- Hf₃Zr₂S₉Se (space group Cm), two-dimensional crystal, 1 monolayer: r2SCAN+D3(BJ) conduction band minimum below the vacuum level 5.16 eV
- α-Li₂O, (1 1 1) surface plane, 10.5 Å thick layer: DFT-PBE calculated direct gap Eg,dir 3.120 eV
- NiAl, thin film exposing the (110) face, approx. thickness 14 Å, Ge instead of the outermost Al: DFT-PBEsol DOS near EF (about ±0.2 eV) 0.433 states/eV per atom
- BaI2 (space group P-62m), Te substituting for I (11-fold site), 5.56% Te: DFT-PBEsol total magnetization of the cell 1 μ_B
- Ruddlesden-Popper Ba₂ZrO₄ (space group I4/mmm), Bi atom occupying a Zr lattice site (Bi_Zr), 1 in every 5 substituted: DFT-PBEsol substitutional energy 7.99 eV
- MoSSe (space group P3̄m1), two-dimensional crystal, 3 ML: SCAN (remark: doubtful) conduction band minimum below the vacuum level 3.93 eV
- ordered GaSe₀.₇₅S₀.₂₅, neutral S vacancy (V_S) in a sheet, 32-atom simulation cell: DFT-PBEsol (remark: doubtful) ionization potential (IP) 5.66 eV
- Cd3Hg3S5Se (space group P3m1), Al substituting for Hg (site 2 of 3), 1 in 9: SevenNet-0 (machine-learned potential) substitutional energy -2.30 eV